Calculated properties

According to hybrid DFT (HSE06), Mg2Cd2ZnS5 (Cm) has a unit-cell edge length a of 13.36 Å, a cell length b of 4.026 Å, a cell parameter along the c axis of 9.883 Å, a ρ of 3.579 g cm⁻³, an average distance from each atom to its closest neighbor of 2.430 Å and a β angle of the conventional unit cell of 119.4 degrees. At the DFT (r2SCAN) level, ordered Sn0.0625Ge0.75Si0.1875 (Pm, monoclinic) shows a unit-cell edge length a of 6.961 Å, a cell length b of 4.017 Å and a cell parameter along the c axis of 13.32 Å. At the DFT (PBEsol) level, CuVO3 (Cm) shows a unit-cell edge length a of 10.82 Å, a cell length b of 3.138 Å, a cell parameter along the c axis of 4.759 Å, a ρ of 3.611 g cm⁻³, an average distance from each atom to its closest neighbor of 1.734 Å and a β angle of the conventional unit cell of 112.4 degrees. At the DFT (r2SCAN) level, AgCu2SnSe4 (I-42m, tetragonal) shows a unit-cell edge length a of 5.793 Å and a cell parameter along the c axis of 11.39 Å. According to DFT (r2SCAN), a Sb substitutional on Cu (Sb_Cu) in chalcopyrite CuGaS2 (1 in every 8 substituted) has a unit-cell edge length a of 5.348 Å, a cell parameter along the c axis of 10.83 Å, an average distance from the dopant site to its 4 nearest neighbors of 2.679 Å and a change in cell volume per atom of 4.085 %. At the DFT (r2SCAN) level, Hg2GeTe4 (I-4, tetragonal) shows a unit-cell edge length a of 6.176 Å and a cell parameter along the c axis of 12.33 Å. At the DFT (r2SCAN) level, Ce substituting for Nb in Nb (Im-3m) (1 in 32) shows a unit-cell edge length a of 3.313 Å, an average distance from the dopant site to its 8 nearest neighbors of 2.901 Å and a change in cell volume per atom of 0.741 %. At the DFT (PBEsol) level, GeTe2 (I-42d, tetragonal) shows a unit-cell edge length a of 5.802 Å, a cell parameter along the c axis of 11.20 Å, a ρ of 5.776 g cm⁻³, an average distance from each atom to its closest neighbor of 2.611 Å and a minimum atomic pair distance r_min of 2.611 Å. According to DFT (r2SCAN), Cu substituting for Mo in A15 Mo3Si (Pm-3n) (1 in 24) has a unit-cell edge length a of 4.878 Å, an average distance from the dopant site to its 14 nearest neighbors of 2.819 Å and a change in cell volume per atom of -0.424 %. According to DFT (r2SCAN), a Cd substitutional on Zn (Cd_Zn) (site 3 of 3) in Zn3Mo2O9 (P21/m, monoclinic) (1 in every 6 substituted) has a unit-cell edge length a of 7.811 Å, a cell length b of 7.195 Å, a cell parameter along the c axis of 8.352 Å, an average distance from the dopant site to its 5 nearest neighbors of 2.204 Å and a change in cell volume per atom of 2.607 %. According to DFT (r2SCAN), a Si substitutional on Al (Si_Al) in SrGa3Al4 (P4/mmm, tetragonal) (1 in every 16 substituted) has a unit-cell edge length a of 4.534 Å, a cell parameter along the c axis of 7.849 Å, an average distance from the dopant site to its 5 nearest neighbors of 2.604 Å and a change in cell volume per atom of 0.108 %. According to DFT (r2SCAN), Co substituting for Zn (site 2 of 3) in Ba2Zn4In3Sn (C222) (1 in 12) has a unit-cell edge length a of 6.616 Å, a cell length b of 6.663 Å, a cell parameter along the c axis of 11.54 Å, an average distance from the dopant site to its 4 nearest neighbors of 2.675 Å and a change in cell volume per atom of -0.388 %. According to DFT (r2SCAN), a Zr substitutional on Ti (Zr_Ti) in TiCu2Al4 (R3m, rhombohedral) (1 in every 4 substituted) has a unit-cell edge length a of 2.835 Å, a cell parameter along the c axis of 45.39 Å, an average distance from the dopant site to its 12 nearest neighbors of 2.870 Å and a change in cell volume per atom of 1.783 %. According to DFT (r2SCAN), Hf substituting for Sc (site 2 of 5) in Sc2Te3 (P-1) (1 in 16) has a unit-cell edge length a of 7.156 Å, a cell length b of 7.164 Å, a cell parameter along the c axis of 13.80 Å, an average distance from the dopant site to its 6 nearest neighbors of 2.895 Å and a change in cell volume per atom of -0.738 %. At the DFT (r2SCAN) level, Ga substituting for Hg (site 3 of 3) in Hg3ZnTe4 (R3m) (1 in 12) shows a unit-cell edge length a of 4.559 Å, a cell parameter along the c axis of 44.85 Å, an average distance from the dopant site to its 4 nearest neighbors of 2.698 Å and a change in cell volume per atom of -0.280 %. According to DFT (r2SCAN), Ge substituting for Sb in Ti4CSb2P (P-3m1) (1 in 8) has a unit-cell edge length a of 3.383 Å, a cell parameter along the c axis of 13.08 Å, an average distance from the dopant site to its 6 nearest neighbors of 2.785 Å and a change in cell volume per atom of -1.336 %. At the DFT (r2SCAN) level, ZnAl (P4/nmm, tetragonal) shows a unit-cell edge length a of 2.803 Å and a cell parameter along the c axis of 7.721 Å. At the hybrid DFT (HSE06) level, a sheet of Pb3CdSSe3 shows a unit-cell edge length a of 4.203 Å, a cell length b of 8.437 Å and a thickness d from the bottommost to the topmost atom of 3.238 Å. According to DFT (r2SCAN), MgSnP (P4/nmm, tetragonal) has a unit-cell edge length a of 4.399 Å, a cell parameter along the c axis of 8.192 Å, a ρ of 3.645 g cm⁻³, an average distance from each atom to its closest neighbor of 2.525 Å and a minimum atomic pair distance r_min of 2.513 Å. At the DFT (r2SCAN) level, Cu substituting for Mg in MgRu2Al3 (P4/mmm) (1 in 9) shows a unit-cell edge length a of 3.069 Å, a cell parameter along the c axis of 9.259 Å, an average distance from the dopant site to its 14 nearest neighbors of 2.922 Å and a change in cell volume per atom of -1.317 %. According to DFT (r2SCAN), ScCu2Si2 (I4/mmm, tetragonal) has a unit-cell edge length a of 3.804 Å and a cell parameter along the c axis of 10.03 Å. At the DFT (r2SCAN) level, Ca3LaPd4 (P4/mmm) shows a unit-cell edge length a of 3.568 Å and a cell parameter along the c axis of 14.07 Å. According to r2SCAN+D3(BJ), Hf2ZrNb2S10 (P3m1, trigonal) has a unit-cell edge length a of 3.539 Å and a cell parameter along the c axis of 29.30 Å. According to DFT (r2SCAN), Ru6Pt (C2/m, monoclinic) has a unit-cell edge length a of 8.925 Å, a cell length b of 2.685 Å and a cell parameter along the c axis of 8.087 Å. At the DFT (r2SCAN) level, a Se substitutional on Sb (Se_Sb) in K2Pb2AsSb (P3m1, trigonal) (1 in every 4 substituted) shows a unit-cell edge length a of 4.435 Å, a cell parameter along the c axis of 12.59 Å, an average distance from the dopant site to its 3 nearest neighbors of 2.931 Å and a change in cell volume per atom of -0.203 %. At the DFT (r2SCAN) level, TiPt3Si6 (P3m1, trigonal) shows a unit-cell edge length a of 3.819 Å, a cell parameter along the c axis of 12.75 Å, a ρ of 8.264 g cm⁻³, an average distance from each atom to its closest neighbor of 2.466 Å and a minimum atomic pair distance r_min of 2.402 Å. According to DFT (r2SCAN), a Sb substitutional on Ca (Sb_Ca) in a sheet of CaFAt (1 in every 8 substituted) has a unit-cell edge length a of 4.124 Å, a thickness d from the bottommost to the topmost atom of 6.171 Å, an average distance from the dopant site to its 4 nearest neighbors of 3.082 Å and an areal strain based on area per atom of 2.890 %. At the DFT (PBEsol) level, a Ga substitutional on Ge (Ga_Ge) in ordered PtGe0.5Si0.5 (Pmma, orthorhombic) (doped with 25% gallium) shows a unit-cell edge length a of 4.877 Å, a cell length b of 4.879 Å, a cell parameter along the c axis of 5.020 Å, an average distance from the dopant site to its 6 nearest neighbors of 2.556 Å and a change in cell volume per atom of -0.673 %. According to DFT (PBEsol), a Si substitutional on Rh (Si_Rh) in L12 NbRh3 (doped with 4.17% silicon) has a unit-cell edge length a of 3.844 Å, an average distance from the dopant site to its 12 nearest neighbors of 2.713 Å and a change in cell volume per atom of -0.090 %. According to DFT (r2SCAN), a S substitutional on As (S_As) (site 2 of 2) in In4Ga4As3Sb5 (P1, triclinic) (1 in every 6 substituted) has a unit-cell edge length a of 6.202 Å, a cell length b of 8.767 Å, a cell parameter along the c axis of 9.741 Å, an average distance from the dopant site to its 4 nearest neighbors of 2.605 Å and a change in cell volume per atom of 0.288 %. At the DFT (r2SCAN) level, a Bi substitutional on Ti (Bi_Ti) in Ti3AlC (R-3m, rhombohedral) (1 in every 21 substituted) shows a unit-cell edge length a of 5.959 Å, a cell parameter along the c axis of 7.278 Å, an average distance from the dopant site to its 2 nearest neighbors of 2.366 Å and a change in cell volume per atom of 2.644 %. At the DFT (r2SCAN) level, K substituting for Rb in Cs2RbAlCl6 (Fm-3m) (1 in 4) shows a unit-cell edge length a of 10.80 Å, an average distance from the dopant site to its 6 nearest neighbors of 3.034 Å and a change in cell volume per atom of -1.303 %.